Computed values

Formula  System  Theory  Remark  Result
8-formula-unit SrTiO₃ perovskite supercell with 4 Ba substituted for Sr  one quasi-random cell, (111) film clamped to the lattice of SrRuO3, space group Cc, pseudocubic axes a ≤ b ≤ c, single domain at 0 K and fixed strain  GGA-PBEsol  the same calculation in r2SCAN+rVV10 missed its lab check; functionals disagree over twofold along one direction; for one orientation of the dopants; the cell is polar, so this may be a frozen ferroelectric's response; omits the quantum motion that keeps real SrTiO3 non-polar  directionally averaged static relative permittivity εr 129; out-of-plane static dielectric constant 89.9; static relative permittivity along the a axis 130; static κ along the b axis 130; c-axis static dielectric constant 127
tetragonal P42/nmc ZrO₂ co-doped with Y on 6.25% of cation sites and H on 3.12% of anion sites  unstressed, disorder represented by a single Zr₃₀Y₂O₆₂H₂ quasirandom cell  HSE  the same calculation in r2SCAN+rVV10 missed its lab check  average clamped static dielectric constant 48.5; lowest principal static κ at fixed strain 19.5; intermediate principal low-frequency dielectric constant at constant strain, ionic plus electronic 60.1; highest principal static relative permittivity at constant strain 65.9
Al,Ta-codoped polar orthorhombic Hf₀.₅Zr₀.₅O₂ (Pca2₁) with 6.25% Al and 6.25% Ta on the cation sites  (001) layer biaxially strained by 0%, one Hf₁₄Zr₁₄Al₂Ta₂O₆₄ quasirandom cell, no configurational averaging  GGA-PBEsol  not checked against measurements  average clamped static dielectric constant 24.7; out-of-plane static relative permittivity of the film, strain-clamped 26.1; direction-averaged optical permittivity 5.30; εaa(0) at fixed strain, a being the long axis 20.8; low-frequency dielectric constant along [010], clamped cell 27.2; polar-axis (c) static dielectric constant, strain-clamped 26.1
tetragonal (P42/nmc) ZrO₂:Sc with Sc at a cation-site fraction of 12.5% and compensating V_O at an O-site fraction of 3.12%  εxx = εyy = +2% referred to the polar phase's (111) plane, this phase's own lowest-energy orientation, one SQS realization, Zr₂₈Sc₄O₆₂  LDA  the same calculation in r2SCAN+rVV10 missed its lab check; the tetragonal cell is distorted, and is tetragonal only on average  average clamped static dielectric constant 36.5; out-of-plane static permittivity at fixed strain, fourfold axis about 55° from the film normal 25.8; lowest principal static κ at fixed strain 22.5; intermediate principal low-frequency dielectric constant at constant strain, ionic plus electronic 31.5; highest principal static relative permittivity at constant strain 55.5
a (001) superlattice of perovskite SrTiO3 and SrHfO3  3 and 1 cation planes in turn, stress-free, space group Pc, pseudocubic axes a ≤ b, single domain at 0 K and fixed strain  r2SCAN+rVV10 with PBEsol's Born charges and ε∞  this method missed its lab check; functionals disagree on how polar it is; the cell is polar, so this may be a frozen ferroelectric's response; its symmetry isn't settled; omits the quantum motion that keeps real SrTiO3 non-polar  directionally averaged static relative permittivity εr 103; total (electronic + ionic) out-of-plane dielectric constant 77.1; static relative permittivity along the a axis 116; static κ along the b axis 116; c-axis static dielectric constant 77.1
tetragonal (P42/nmc) Hf0.5Zr0.5O2 with Tm on 6.25% of the cation sites and compensating vacancies on 1.56% of the O sites  stress-free, one quasi-random Hf15Zr15Tm2O63 cell  HSE  the same calculation in r2SCAN+rVV10 missed its lab check  average clamped static dielectric constant 50.0; lowest principal static κ at fixed strain 20.4; intermediate principal low-frequency dielectric constant at constant strain, ionic plus electronic 58.2; highest principal static relative permittivity at constant strain 71.4
Ruddlesden-Popper Sr5Ti4O13 with 1 Ba for Sr in 2 formula units  stress-free, space group C2, the ideal Ruddlesden-Popper cell's axes a ≤ b, single domain at 0 K and fixed strain  LDA  the same calculation in r2SCAN+rVV10 missed its lab check; a very soft mode makes the permittivity uncertain along one axis; functionals disagree over twofold along one direction; functionals disagree on whether it's polar  directionally averaged static relative permittivity εr 305; static relative permittivity along the a axis 422; static κ along the b axis 447; c-axis static dielectric constant 45.8
perovskite SrZrO3 with 1 In for Zr and 1 interstitial H in 8 formula units  lowest arrangement found, stress-free, space group P1, pseudocubic axes a ≤ b ≤ c, single domain at 0 K and fixed strain  r2SCAN+rVV10 with PBEsol's Born charges and ε∞  this method missed its lab check; the cell is polar, so this may be a frozen ferroelectric's response  directionally averaged static relative permittivity εr 30.4; static relative permittivity along the a axis 27.2; static κ along the b axis 28.7; c-axis static dielectric constant 35.4
tetragonal (P42/nmc) Hf₀.₅Zr₀.₅O₂:Sr with Sr at a cation-site fraction of 6.25% and compensating V_O at an O-site fraction of 3.12%  εxx = εyy = +2% referred to the polar phase's (001) plane, this phase's own lowest-energy orientation, one SQS realization, Hf₁₅Zr₁₅Sr₂O₆₂  r²SCAN  the same calculation in r2SCAN+rVV10 missed its lab check; the tetragonal cell is distorted, and is tetragonal only on average  average clamped static dielectric constant 32.2; static permittivity normal to the film at fixed strain, with its fourfold axis in the film's plane 38.4; lowest principal static κ at fixed strain 23.1; intermediate principal low-frequency dielectric constant at constant strain, ionic plus electronic 32.3; highest principal static relative permittivity at constant strain 41.1
tetragonal (P42/nmc) Hf₀.₇₅Zr₀.₂₅O₂:Al with Al at a cation-site fraction of 6.25% and compensating V_O at an O-site fraction of 1.56%  unstressed, disorder represented by a single Hf₂₃Zr₇Al₂O₆₃ quasirandom cell  r2SCAN+rVV10  this method missed its lab check; the tetragonal cell is distorted, and is tetragonal only on average; the cell is held, and may deform if free  average clamped static dielectric constant 43.1; lowest principal static κ at fixed strain 20.9; intermediate principal low-frequency dielectric constant at constant strain, ionic plus electronic 44.3; highest principal static relative permittivity at constant strain 64.2
polar orthorhombic (Pca21) HfO2 with Ag on 6.25% of the cation sites and compensating vacancies on 4.69% of the O sites  stress-free, one quasi-random Hf30Ag2O61 cell  GGA-PBEsol  -  average clamped static dielectric constant 23.3; εaa(0) at fixed strain, a being the long axis 20.7; low-frequency dielectric constant along [010], clamped cell 23.6; polar-axis (c) static dielectric constant, strain-clamped 25.6
Sc,P-codoped polar orthorhombic HfO₂ (Pca2₁) with 3.12% Sc and 3.12% P on the cation sites  unstressed, disorder represented by a single Hf₃₀ScPO₆₄ quasirandom cell  r2SCAN+rVV10  -  average clamped static dielectric constant 21.3; εaa(0) at fixed strain, a being the long axis 18.7; low-frequency dielectric constant along [010], clamped cell 22.4; polar-axis (c) static dielectric constant, strain-clamped 22.8
defective BaTiO₃ in the perovskite structure with 1 O vacancy and 1 Ti-site Mg per 8 f.u.  single-domain Cm phase, lowest-energy configuration sampled, clamped at its stress-free lattice, 0 K, pseudocubic axes ordered a ≤ b ≤ c  r2SCAN+rVV10 with PBEsol's Born charges and ε∞  this method missed its lab check; the cell is polar, so this may be a frozen ferroelectric's response  directionally averaged static relative permittivity εr 68.6; static relative permittivity along the a axis 87.3; static κ along the b axis 87.3; c-axis static dielectric constant 31.2
monoclinic (P21/c) ZrO2 with Al on 6.25% of the cation sites and H on 3.12% of the anion sites  stress-free, one quasi-random Zr30Al2O62H2 cell  LDA  -  average clamped static dielectric constant 18.9; lowest principal static κ at fixed strain 15.7; intermediate principal low-frequency dielectric constant at constant strain, ionic plus electronic 19.4; highest principal static relative permittivity at constant strain 21.5
monoclinic (P21/c) Hf0.5Zr0.5O2 with Mg on 6.25% of the cation sites and Ta on 12.5% of the cation sites  stress-free, one quasi-random Hf13Zr13Ta4Mg2O64 cell  r²SCAN  -  average clamped static dielectric constant 19.5; lowest principal static κ at fixed strain 16.1; intermediate principal low-frequency dielectric constant at constant strain, ionic plus electronic 20.2; highest principal static relative permittivity at constant strain 22.3
perovskite cell of 8 SrZrO₃ units with co-substitution of 1 Zr by Nb and 1 O by N  lowest-energy configuration found, zero stress, space group P1, pseudocubic axes a ≤ b ≤ c, single-domain response at 0 K and constant strain  r2SCAN+rVV10 with PBEsol's Born charges and ε∞  this method missed its lab check; the cell is polar, so this may be a frozen ferroelectric's response  directionally averaged static relative permittivity εr 37.6; static relative permittivity along the a axis 40.4; static κ along the b axis 37.8; c-axis static dielectric constant 34.7